* PdRh2Ti3(101) slab (P4/mmm), film thickness 11.2 Å: DFT (r2SCAN) surface formation energy 2.08 J/m²
* Ta3Ru4Al (P4/mmm), (110) surface, 6.5 Å film: hybrid DFT (HSE06) (remark: doubtful: it includes the strain energy of another functional's geometry) surface formation energy 2.59 J/m²
* PdTa(110) slab (P4/mmm), film thickness 3.9 Å: DFT (r2SCAN) surface formation energy 2.41 J/m²
* CoRh4(10-11) slab (R-3m), film thickness 9.2 Å: DFT (PBEsol) surface formation energy 2.77 J/m²
* Ge3NiPt2Ti3(11-20) slab (P3m1), film thickness 8.2 Å: DFT (r2SCAN) surface formation energy 2.15 J/m²
* As2InK2Li(110) slab (Cmce), film thickness 9.9 Å: PBEsol+D3(BJ) (remark: doubtful: it includes the strain energy of another functional's geometry) surface formation energy 0.76 J/m²
* As2Ga5N2P(11-20) slab (R3m), film thickness 7.3 Å: WC (remark: doubtful: it includes the strain energy of another functional's geometry) surface formation energy 0.36 J/m²
* AgInTi(100) slab (C2/m), film thickness 14.3 Å: WC (remark: doubtful: it includes the strain energy of another functional's geometry) surface formation energy 1.34 J/m²
* CaIrSn3(100) slab (I4mm), film thickness 9.5 Å: DFT (PBEsol) surface formation energy 0.71 J/m²
* PtAg2Cu4 (R3m), (11-20) surface, 5.4 Å film: hybrid DFT (HSE06) (remark: doubtful: it includes the strain energy of another functional's geometry) surface formation energy 1.30 J/m²
* BiCa(110) slab (P4/mmm), film thickness 13.1 Å: PET-MAD-S 1.6 (machine-learned potential) surface formation energy 0.49 J/m²
* Ge3La2Mg6(10-10) slab (P-62m), film thickness 7.1 Å: DFT (PBEsol) surface formation energy 0.98 J/m²